DFT results

compound, symmetry, system, functional, remark, result
BaRu2C2, I4/mmm, on the lattice of BaFe2C2, PBEsol, -, lowest optical-branch frequency at the BZ center (negative for an imaginary mode) 102.2 1/cm
SnPS3, #148, -, CAM-B3LYP, -, computed band gap 4.71 eV
CsRbTeF6, #143, -, r²SCAN+SOC, -, ΔHf -2.64 eV/atom
orthorhombic antimony trisulfide, -, -, PET-OMat-S+D3(BJ) (machine-learned potential), without LO-TO splitting, highest phonon wavenumber at q = 0 (without LO–TO splitting) 324 1/cm
Mg2Y2Cu2As3P, #8, -, PBEsol, without LO-TO splitting, highest phonon wavenumber at q = 0 (without LO–TO splitting) 343 1/cm
HfTaW4, #65, lattice parameters set to TiTaW4 values, PBEsol, -, e-ph coupling constant 0.219; conduction-electron mean free path at 300 K 18.00 nm
cadmium metastannate (CdSnO3), #11, -1.5% axial strain in the [010] direction, PBEsol, -, E(ε) − E(0) 1.794 meV atom⁻¹; uniaxial normal stress (compression negative) -2.571 GPa
MgZnY, #189, -, HSE06, -, average DOS within approximately ±0.2 eV of the Fermi level 0.747 states/eV per atom
AlMo7, P4/mmm, -, HSE06, -, lowest optical-branch frequency at the BZ center (negative for an imaginary mode) 145.8 1/cm
W2TiC2Si, #38, -, MACE-MPA-0 (machine-learned potential), -, ΔHf -0.04 eV/atom
Sm2ZnAl, #65, -, PBEsol, -, lattice parameter a 5.107 Å; b-axis length 5.109 Å; lattice parameter c 7.426 Å; theoretical density 6.738 g/cc; mean distance to the closest neighbouring atom 3.145 Å; average nearest-neighbor distance around Zn (CN = 8) 3.134 Å
In2Si, #140, lattice parameters set to In2Al values, HSE06, without LO-TO splitting, highest phonon wavenumber at q = 0 (without LO–TO splitting) 158 1/cm